- KNaCu<sub>2</sub>TeSe (space group No. 164), superlattice, 2/2 stacking: PET-OMAD-S (machine-learned potential) G<sub>VRH</sub> 21.36 GPa, modulus of elasticity (Hill average) 53.52 GPa, c<sub>11</sub> 107.6 GPa, c<sub>12</sub> 45.88 GPa, c<sub>13</sub> 12.22 GPa, c<sub>33</sub> 34.54 GPa
- SnGeO<sub>4</sub> (space group No. 113), superlattice, 2/2 stacking: DFT-r2SCAN G<sub>VRH</sub> 119.3 GPa, modulus of elasticity (Hill average) 304.4 GPa, polycrystalline Poisson's ratio ν (Hill average) 0.275, longitudinal acoustic velocity (polycrystalline average) 7.634 km/s, v<sub>t</sub> (polycrystal) 4.251 km/s, elastic Debye temperature θ<sub>D</sub> 639.6 K